Calculated properties

| crystal | system | functional | remark | magnitude of the ²H NQCC C_Q, 24-site average [MHz] | lowest absolute value of C_Q(²H) across 24 sites [MHz] | upper end of the range of ²H C_Q magnitudes at 24 sites [MHz] | SD (1σ) of abs(C_Q) for ²H over 24 sites [MHz] | size of the quadrupole coupling C_Q of ²H (mean over the 4 sites where it's bonded to 1 Ga) [MHz] | size of the quadrupole coupling C_Q of ²H (mean over the 3 sites where it's bonded to 2 Ga) [MHz] |
|---|---|---|---|---|---|---|---|---|---|
| low-density non-crystalline InGaZnO4 (mass density 5.24 g/cm³) | H on metal at an O vacancy holding one H (charge +1) | HSE06 on r2SCAN geometries | such values missed their lab check, which had only other elements; a learned potential made the glass; some sites aren't minima in HSE06; some sites include a lasting rearrangement of the glass | 0.070 | 0.045 | 0.097 | 0.015 | 0.074 | 0.076 |